According to hybrid DFT (HSE06), the (110) surface of cubic tantalum osmium antimonide (TaOsSb) (#216) (8.7 Å film) has a calculated bandgap energy of 0.38 eV. At the DFT (PBEsol) level, tetragonal magnesium beryllium lead phosphide (MgBePb₂P₄) (#82) (remark: doubtful: the gap is so narrow that the bands may be inverted) shows a hole effective mass mh* harmonically averaged over directions of 0.110 m0. At the DFT (PBEsol) level, calcium at the zirconium position (15-fold site) in D88 Zr₅Si₃ (1 in 20) shows a substitution energy of 1.35 eV. According to MS-B86bl, trigonal As1 Be1 H1 Sr1(112̄0) (#156) (7.9 Å film) has a calculated bandgap energy of 1.67 eV. At the DFT (PBEsol) level, hexagonal intermetallic CaNi₂(101̄0) (#194) (13.0 Å film) shows a mean nearest-neighbour (NN) spacing of 2.559 angstrom, a slab thickness d between the centres of the outermost atoms of 12.04 angstrom and a minimum distance between any two atoms of 2.322 angstrom. At the DFT (r2SCAN) level, hexagonal C2 Mg1 S1 Sc4 (#187) shows a DOS within ~0.4 eV of EF of 0.462 states/eV per atom. According to DFT-LDA, the (100) surface of ZrMnPt2 (I4/mmm) (10.0 Å film) has a DOS within ~0.2 eV of EF of 0.917 states/eV per atom, an electron spin polarization in an energy window around EF of -31.71 % and a highest spin magnetic moment among all atomic sites of 4.247 μB. At the DFT (PBEsol) level, orthorhombic intermetallic BaCaHgBi₂(110) (#36) (9.4 Å film) shows an electron affinity χ of 3.50 eV.